Calculated properties

r²SCAN predicts that the (1 1 0) surface plane of B2Ge4Ni9 (I-42m) (another cut, no spin) has a surface formation energy of 1.5 J m⁻².
r²SCAN predicts that the (1 0 2) surface plane of Si4Zr5 (P41212) has a surface formation energy of 2.0 J m⁻².
r2SCAN+rVV10 predicts that the (1 1 1) surface plane of Li2NaSb (Fm-3m) (remark: may be polar) has a surface formation energy of 0.8 J m⁻².
r²SCAN predicts that the (001) surface of BiScSe3 (Pnma) has a surface formation energy of 0.1 J m⁻².
r²SCAN predicts that the (0 0 1) surface plane of ClO8Pb2Se2V (P21) has a surface formation energy of 0.3 J m⁻².
r²SCAN gives the (0 1 -1) surface plane of AsBe8Cd8P31Sn16 (P1) a surface formation energy of 0.8 J m⁻².
r²SCAN gives the (0001) surface plane of Ge4LaNi6 (P-6m2) (no spin) a surface formation energy of 1.4 J m⁻².
r2SCAN+rVV10 gives the (0 0 1) surface plane of Au6MgSc5 (Immm) a surface formation energy of 1.4 J m⁻².
r2SCAN+U predicts that the (2 0 -1) surface plane of CaNiO8S2 (C2/m) has a surface formation energy of 0.6 J m⁻².
r²SCAN gives the (10-13) surface plane of ordered Hf0.5Ti0.5B2 (P6/mmm) a surface formation energy of 3.5 J m⁻².
r²SCAN gives the (0 2 1) surface plane of C49 hafnium digermanide a surface formation energy of 1.1 J m⁻².
r2SCAN+rVV10 gives the (4 0 -1) surface plane of As7Ge4InRb2 (Cm) a surface formation energy of 0.5 J m⁻².
r2SCAN+rVV10 predicts that the (01-13) surface plane of Dy3InSe2 (P-3m1) has a surface formation energy of 1.0 J m⁻².
r²SCAN predicts that the (10-14) surface plane of Al6La2NiSi4 (R-3m) (no spin) has a surface formation energy of 1.1 J m⁻².
r2SCAN+rVV10 gives the (1 3 -3) surface plane of Cu2SiTe3 (Cc) (remark: may be polar) a surface formation energy of 0.5 J m⁻².
r²SCAN gives the (1 1 1) surface plane of antiperovskite Fe3NRh a surface formation energy of 2.1 J m⁻².
r²SCAN predicts that the (10-12) surface plane of CdNTi2 (P63/mmc) has a surface formation energy of 1.9 J m⁻².
r²SCAN gives the (10-16) surface plane of GaHfPd2 (P63/mmc) a surface formation energy of 1.9 J m⁻².
r²SCAN gives the (1 0 0) surface plane of ordered HgTe0.75S0.25 (P-4m2) a surface formation energy of 0.1 J m⁻².
r²SCAN gives the (2 1 1) surface plane of Si3Y4 (I-43d) a surface formation energy of 1.3 J m⁻².
GGA-PBEsol predicts that the (0001) surface plane of B2LaNi8Sr (P6/mmm) (no spin) has a surface formation energy of 1.9 J m⁻².
r²SCAN predicts that the (01-11) surface plane of Co15Ti2Y2 (R-3m) has a surface formation energy of 2.2 J m⁻².
r2SCAN+rVV10 predicts that the (01-15) surface plane of Cu3Mg2Rh (R-3m) has a surface formation energy of 1.7 J m⁻².
r²SCAN gives the (2 0 -1) surface plane of NbP2 (niobium diphosphide) (C2/m) a surface formation energy of 1.5 J m⁻².